First-principles data

B3LYP-D4/C-PCM with no outer waters predicts that the [NiF3(OH)(H2O)2]²⁻ dianion in the aqueous phase (distorted octahedral, triplet) (remark: a species may have a lower form) has a smallest bond length between Ni and F of 1.971 Å, a longest Ni–F bond of 2.034 Å, a Ni–O(hydroxide) bond distance of 2.038 Å, a shortest Ni–O(aqua) bond length of 2.323 Å and a maximum Ni–O distance to coordinated water of 2.372 Å. transition-state theory on PBEsol with r²SCAN+rVV10's prefactor gives Ta/W(110) (single adatom) (remark: the same calculation in r2SCAN+rVV10 missed its lab check on barriers) a single-path hopping rate in the most favorable direction at 25 °C of 0.29 s⁻¹, a single-path hopping rate in the most favorable direction at 100 °C of 100 s⁻¹, a single-path hopping rate in the most favorable direction at 250 °C of 83000 s⁻¹ and a single-path hopping rate in the most favorable direction at 400 °C of 3.4e+06 s⁻¹. harmonic transition-state theory on RPBE//rev-vdW-DF2 predicts that the reaction PF3* → PF2* + F* on Al/Rh-terminated RhAl(110) has a log₁₀ of the forward rate constant k_f (s⁻¹) at 200 °C of 2.8, a log₁₀ of the forward rate constant k_f (s⁻¹) at 300 °C of 4.7, a log₁₀ of the forward rate constant k_f (s⁻¹) at 400 °C of 6.0, a log10(k_rev/s⁻¹) at 300 °C, per site at unit coverages of 2.6 and a log10 of the reactive uptake coefficient per gas-surface collision at T = 300 °C of -2.1. rev-vdW-DF2//r²SCAN+rVV10 gives the etch step *AlF3 + HCl(g) → *AlF3-Cl + H (on 1 O) (HCl splitting its H-Cl bond) on fluorinated α-Al2O3(1-102), with 8.2 terminal F and 8.2 bridging F per nm² (cell area 1.22 nm²) (remark: not checked against measurements; the surface is metastable, as it has a lower form) a pre-reaction adsorption energy (negative = favorable) of -0.28 eV. rev-vdW-DF2//r²SCAN+rVV10 gives tetrakis(dimethylamido)hafnium adsorbed on a full inhibitor layer of N,N-dimethylaniline (bound by PhNMe2 → C8H10N* + ½ H2; 1.9 per nm²) on Ru(0001) (clean surface) (surface cell area 1.57 nm²) (remark: not checked against measurements) an E_ads of the molecule (negative = bound) of -0.77 eV. r²SCAN+rVV10//rev-vdW-DF2 gives RhF5 in P21/c (remark: not checked against measurements; open d shells are described poorly without a U) a Gibbs energy of formation, harmonic approximation, 200 °C, F2 pressure 1 bar, from solid Rh of -1.225 eV atom⁻¹, a Gibbs energy of formation, harmonic approximation, 300 °C, F2 pressure 1 bar, from solid Rh of -1.162 eV atom⁻¹ and a Gibbs energy of formation, harmonic approximation, 400 °C, F2 pressure 1 bar, from solid Rh of -1.099 eV atom⁻¹. r²SCAN on r²SCAN+rVV10 geometries gives an S atom (bonded to 3 Ir of the surface) of adsorbed atomic S on bare Ir(111) slab (adsorbed at a surface density of 0.98 × 10¹⁴ per cm²) a ground-state Bader charge of S of -0.21 e, a Bader charge of S with the core hole (hole charge included) of -0.29 e and a Bader electrons gained by the adsorbate upon core-hole creation (overestimates the charge transfer) of 1.08. HSE06 (relaxed in HSE06) predicts that an O vacancy holding one H in amorphous InGaZnO4 (mean over sites, Fermi level at the conduction band minimum, against ½O2 and ½H2) (remark: a learned potential made the glass; not checked against measurements; some of its traps are shallow in r2SCAN, and may ionise in a larger cell) has a charged-state formation energy (q = -1) of 4.67 eV. optB88-vdW//rev-vdW-DF2 gives the reaction MoCp(CO)2(NO)* → MoCp(CO)2* + NO* on Mo(110) precovered with 1.1 (Cp) per nm² (supercell area of 1.75 nm²) (remark: the same calculation in rev-vdW-DF2 missed its lab check on clean surfaces' barriers; only an estimate, as no saddle converged; the clean surface's value is doubtful) a ΔΔE_TS (covered − clean, each vs. gas phase) of -0.09 eV. r²SCAN+rVV10 gives a full inhibitor layer of trimethoxy(propyl)silane (bound by Si(nPr)(OMe)3 → SiC6H15O3* + ½ H2) on Pt(111) (clean surface) (supercell area 1.67 nm², surface density 1.8 molecules per nm²) a mean C-Pt bond length to the surface of 2.09 Å, a Bader charge of the largest adsorbed moiety of a molecule, averaged over the molecules of -0.05 e and an inhibitor-induced change in the dipole moment of the cell, relative to the uninhibited surface, positive if its positive end points away from the surface of 1.95 e Å. DD-PBE0 predicts that the O-site F dopant in amorphous InGaZnO (In/Ga/Zn = 4/2/3) (on the oxygen site formerly bound to gallium at 1.82 Å, zinc at 1.97 and 2.02 Å and indium at 2.26 Å) (remark: a learned potential made the glass; not checked against measurements; one site in one model) has an O vacancy filling energy relative to ½F2 (q = 0 empty, q = +1 filled, E_F at the CBM, negative if exothermic) of -4.16 eV and an O vacancy filling energy relative to ½F2 (q = +2 empty, q = +1 filled, E_F at the CBM, negative if exothermic) of -4.40 eV. CCSD(T)//ωB97X-D3(BJ) gives the gas-phase dissociative ionization e⁻ + SiH2(C2H4) → SiH2 + C2H4⁺ + 2 e⁻ (remark: not checked against measurements) a thermochemical reaction threshold ΔE(0 K) of 12.32 eV. r²SCAN gives N at an interstitial site adjacent to a native C interstitial in 4H-SiC in P63mc (4H polytype, charge -1, C1 symmetry, local vibrational mode: the 6th highest of 7, in a phonon gap) a modal KE fraction (nearby C, lower value of 2) of 0.03. PBE0-D3(BJ)//ωB97X-D3(BJ) gives the gas-phase protolysis BF3 + HCl → BClF2 + HF (remark: the same calculation in ωB97M-V missed its lab check on activation energies) an enthalpy of the singlet transition state relative to the separated reactants at 298 K of 99.5 kJ/mol. ωB97M-V//ωB97X-D3(BJ) gives gaseous RuOI2 (name: diiodooxoruthenium) (remark: a ground state's spin is unsure) a ΔE for cation relaxation from the neutral equilibrium structure of -0.01 eV and an anion relaxation energy (E_relaxed − E_neutral geometry) of -0.28 eV. optB88-vdW on rev-vdW-DF2 geometries predicts that an ordered monolayer of the phosphonic acid C11H23O3P (R-PO(OH)2 → RPO3H* + ½ H2, R = undec-10-enyl) on adsorbate-free Co(0001) surface (molecules packed at 4.76 per nm², 1 to a cell) (remark: not checked against measurements) has an energy of reaction per attached molecule starting from the unfunctionalised substrate and the gas (negative if downhill) of -2.97 eV. r²SCAN+rVV10 predicts that one Sn atom on free-standing monolayer h-BN with a four-atom hole (one N and its three neighbours) whose 6 rim atoms are replaced by O (where it lands) (remark: this method missed its lab check) has a perpendicular distance from the mid-plane of the sheet of 2.45 Å. scalar-relativistic r²SCAN predicts that a single gas-phase pair of neutral I and Hg atoms (most stable electronic state found, plus sign indicates excess positive charge on the Hg side) has a dipole at 2.6 Å internuclear separation of 1.76 D. binary-encounter-Bethe (BEB) theory on Hartree-Fock orbitals with an ωB97M-V threshold predicts that gaseous GeMe3(CH2tBu) (name: trimethyl(neopentyl)germane) (remark: not checked against measurements) has a k_iz (Maxwellian, T_e = 2 eV) of 4.4e-16 m³/s, a k_iz (Maxwellian, T_e = 3 eV) of 4.1e-15 m³/s, a k_iz (Maxwellian, T_e = 5 eV) of 2.9e-14 m³/s and a k_iz (Maxwellian, T_e = 10 eV) of 1.7e-13 m³/s. r²SCAN+rVV10//rev-vdW-DF2 gives the Cl-transfer step from adsorbed SiHCl2 to the Cu(111) surface, SiHCl2* → SiHCl* + Cl* (remark: the same calculation in rev-vdW-DF2 missed its lab check) an E_TS − E_IS, with the adsorbed reactant as initial state of 0.26 eV. ωB97X-D3(BJ) predicts that gaseous Si(NH2)(OMe)2⁻ (singlet, anion of: amidodimethoxosilicon) has an energy of zero-point vibrations of 2.981 eV. HSE06 predicts that an Ag-for-Zn substitution in zincite (ZnO) (charge 0, spin 1/2, about C3v symmetry, nucleus: O with 3 Zn at 2.00 Å and 1 Ag at 2.08 Å, 2.08 Å from the atom with the most spin) has a Fermi contact hyperfine coupling a_iso of ¹⁷O of -57.6 MHz, a ¹⁷O dipolar hyperfine coupling T (A∥ = a_iso + 2T) of -51.7 MHz, a ¹⁷O quadrupole coupling constant of -5.65 MHz, a η_EFG of 0.00, a N↑ − N↓ in the atom's Voronoi cell of 0.315 electrons and a local s-channel spin population (PAW-sphere projection) of 0.009 electrons. ωB97M-V/SMD//B3LYP-D4 with no outer waters predicts that aqueous [Zr(C2H5NO2)(OH)2(H2O)4]²⁺ (distorted dodecahedral, singlet, ligand bound by 2 carboxyl O, protonated at amine N; ligand, in any protonation state: glycinate) has a HOMO energy of -10.902 eV, a lowest unoccupied molecular orbital (LUMO) energy (state may be diffuse) of 0.426 eV, a continuum solvation free energy ΔG_solv of -906.3 kJ/mol and a dipole moment about the center of mass of 17.92 D. optB88-vdW//rev-vdW-DF2 predicts that rhombohedral ScF3 in R-3c (remark: not checked against measurements; has imaginary modes) has a Gibbs energy of formation, harmonic approximation, 200 °C, F2 pressure 1 bar, from solid Sc of -3.851 eV atom⁻¹, a Gibbs energy of formation, harmonic approximation, 300 °C, F2 pressure 1 bar, from solid Sc of -3.792 eV atom⁻¹ and a Gibbs energy of formation, harmonic approximation, 400 °C, F2 pressure 1 bar, from solid Sc of -3.735 eV atom⁻¹. ωB97M-V/SMD//B3LYP-D4 predicts that the third transition state in the aqueous cleavage of the Si-O bond of Si(OH)3-OGe(OH)3 (a cluster model of SiGe's oxide) by water (helped by H3PO4) (3 further explicit waters, etchant at 1 mol/L, associative path; at this point: H transfer) has a WBI of the Si–O bond to the leaving group of 0.43, an IAO charge on the central Si atom of 1.88 e and an intrinsic atomic orbital (IAO) charge of the departing oxygen of -0.88 e. a collision-limit estimate on ωB97M(2)//PBE0-D3(BJ) predicts that the gas-phase reaction WCl5(OtBu) → WCl5 + OtBu (remark: not checked against measurements; spin-orbit coupling is treated only roughly) has a maximum possible log10 k∞ at 200 °C, k∞ in s⁻¹ of -13.3, a maximum possible log10 k∞ at 300 °C, k∞ in s⁻¹ of -7.6 and a maximum possible log10 k∞ at 400 °C, k∞ in s⁻¹ of -3.5. RPBE ΔSCF on r²SCAN+rVV10 geometries predicts that a surface Ti atom (bonded to 5 N and H, and to C of the adsorbate; 0.1 Å below the adsorbate-free surface's top heavy atom) beside intact adsorbed (benzene)(1,3-cyclohexadiene)ruthenium on bare TiN(100) (coverage 0.86 per nm²) (remark: its lab check passed, but had no case like this; partly dissociated, with a bond stretched by over 18%) has a Ti 2p3/2 core-level shift with respect to the substrate line of 0.17 eV. PBE0-D3(BJ)//ωB97X-D3(BJ) predicts that dissociative ionization of gaseous SnH(NH2) to SnH⁺ + NH2 + 2e⁻ by electron impact (remark: not checked against measurements) has a thermochemical reaction threshold ΔE(0 K) of 10.46 eV. LDA predicts that Gd,Ta-codoped polar orthorhombic Hf0.5Zr0.5O2 (Pca2₁) with 3.12% Gd and 3.12% Ta on the cation sites (zero stress, one Hf15Zr15GdTaO64 special quasirandom structure (SQS)) (remark: not checked against measurements; 4f levels left out) has a theoretical E_gap (counting any defect levels) of 3.69 eV. r²SCAN predicts that a Cr-for-Ga substitution in monoclinic Ga2O3 (ground-state configuration in each charge state) (remark: the supercell may bias an open shell's anisotropy; not checked against measurements) has a dE_f/dε_∥ ((001) biaxial strain, tension positive, charge state +2, E_F = E_VBM) of -1 meV/% and a strain derivative of the defect formation energy under uniaxial tension along [100], charge state +2, Fermi level at the VBM of 5 meV/%. RPBE//rev-vdW-DF2 gives CNH* dissociation into NH* and C* on the Si-terminated CoSi2(111) surface (remark: the surface itself rearranges) an E_TS − E_IS, with the adsorbed reactant as initial state of 1.95 eV. rev-vdW-DF2//r²SCAN+rVV10 gives (1,3-cyclohexadiene)(p-cymene)ruthenium adsorbed on a-TiO2 with an OH site density of 4.1 sites/nm² (surface cell area 1.46 nm²) (remark: not checked against measurements; one patch of a glass that a learned potential made) an E_ads of the molecule (negative = bound) of -1.13 eV.